Computed values

| formula | symmetry | system | expt. | method | result |
|---|---|---|---|---|---|
| AsO$_{8}$V$_{3}$ | P$\bar{4}$2$_{1}$m, no. 113 | - | - | r²SCAN+U | density 5.07 g/cm³; energy above competing phases 5 meV/atom; states at Fermi level 0.17 per eV per atom |
| AlAu$_{6}$P$_{3}$ | P$\bar{3}$, no. 147 | - | - | r²SCAN+rVV10 | density 11.51 g/cm³; energy above competing phases 142 meV/atom; cohesive energy 3.78 eV/atom; states at Fermi level 0.23 per eV per atom |
| NpPd$_{2}$Sb | P4/mmm, no. 123 | - | - | r²SCAN+rVV10 | density 11.66 g/cm³; energy above competing phases 264 meV/atom; cohesive energy 4.67 eV/atom; states at Fermi level 0.57 per eV per atom |
| AsLa$_{4}$O$_{2}$ | P3, no. 143 | - | - | r²SCAN+rVV10 | density 6.65 g/cm³; energy above competing phases 51 meV/atom; cohesive energy 5.93 eV/atom; states at Fermi level 0.47 per eV per atom |
| Zr3O | R-3c | - | - | r2SCAN | density 6.68 g/cm³; cohesive energy 6.50 eV/atom; states at Fermi level 0.343 per eV per atom |
| Mo2MnB2 | P4/mbm | - | - | r²SCAN+rVV10 | density 8.41 g/cm³; energy above competing phases -62 meV/atom; cohesive energy 6.13 eV/atom; states at Fermi level 0.33 per eV per atom |
| CoNi2Ge2 | P21/m | - | - | r2SCAN | density 8.53 g/cm³; energy above competing phases 22 meV/atom; cohesive energy 4.55 eV/atom; states at Fermi level 0.54 per eV per atom |
| NiSc$_{2}$Se$_{5}$ | Cm, no. 8 | - | - | r²SCAN+rVV10 | density 5.25 g/cm³; energy above competing phases 65 meV/atom; cohesive energy 4.66 eV/atom; states at Fermi level 0.25 per eV per atom |
| GaMn$_{2}$N | P6$_{3}$/mmc, no. 194 | - | - | PBEsol | density 7.55 g/cm³; energy above competing phases 52 meV/atom |
| S$_{5}$Sc$_{2}$Ta | P$\bar{1}$, no. 2 | - | - | r²SCAN+rVV10 | density 4.27 g/cm³; energy above competing phases 37 meV/atom |
| PtSe | P42/mmc | - | - | r2SCAN | density 10.48 g/cm³; energy above competing phases 28 meV/atom |
| YCuAu2 | Pmmn | - | - | r²SCAN+rVV10 | density 12.33 g/cm³; energy above competing phases 124 meV/atom; cohesive energy 4.58 eV/atom; states at Fermi level 0.36 per eV per atom |
| InPtSi$_{2}$ | Cmce, no. 64 | - | - | r2SCAN | density 8.25 g/cm³; energy above competing phases 104 meV/atom; cohesive energy 4.65 eV/atom; states at Fermi level 0.32 per eV per atom |
| ScAgC | P4/mmm | - | - | r2SCAN | density 6.25 g/cm³; energy above competing phases 29 meV/atom; cohesive energy 5.21 eV/atom |
| InNi$_{2}$Pd$_{9}$Se$_{2}$ | P4/mmm, no. 123 | - | - | r2SCAN | density 10.12 g/cm³; energy above competing phases 43 meV/atom; cohesive energy 4.06 eV/atom; states at Fermi level 0.30 per eV per atom |
| xenotime-type lutetium phosphate | - | - | density 6.5 g/cm³ (single crystal, Ce-activated) | r2SCAN | density 6.52 g/cm³; energy above competing phases -177 meV/atom; cohesive energy 6.44 eV/atom |
| Ga$_{2}$Sn$_{2}$Ti | Pn$\bar{3}$m, no. 224 | - | - | r2SCAN | density 6.11 g/cm³; energy above competing phases 104 meV/atom; cohesive energy 3.56 eV/atom; states at Fermi level 0.31 per eV per atom |
| Fe$_{2}$GaZn | P4/mmm, no. 123 | - | - | r2SCAN | density 8.02 g/cm³; energy above competing phases 22 meV/atom; cohesive energy 3.48 eV/atom; states at Fermi level 0.52 per eV per atom |
| BiCr$_{2}$I$_{3}$ | C2/m, no. 12 | - | - | r²SCAN+rVV10 | density 6.10 g/cm³; cohesive energy 2.73 eV/atom; states at Fermi level 0.566 per eV per atom |
| Cr$_{4}$S$_{5}$Se | C2, no. 5 | - | - | r²SCAN+rVV10 | density 4.30 g/cm³; energy above competing phases 85 meV/atom; cohesive energy 4.24 eV/atom |
| Cu$_{3}$Zr | C2/m, no. 12 | no spin | - | r2SCAN | density 8.27 g/cm³; cohesive energy 4.49 eV/atom; states at Fermi level 0.51 per eV per atom |
| BaBiCs | P$\bar{6}$2m, no. 189 | - | - | r²SCAN+rVV10 | density 5.47 g/cm³; cohesive energy 2.70 eV/atom |
| Y2TiAl | P1 | - | - | r2SCAN | density 4.31 g/cm³; energy above competing phases 41 meV/atom; cohesive energy 4.35 eV/atom; states at Fermi level 0.83 per eV per atom |
| BiNbSe$_{4}$ | P6$_{3}$/mmc, no. 194 | - | - | r²SCAN+rVV10 | density 6.73 g/cm³; energy above competing phases 220 meV/atom; cohesive energy 3.84 eV/atom; states at Fermi level 0.46 per eV per atom |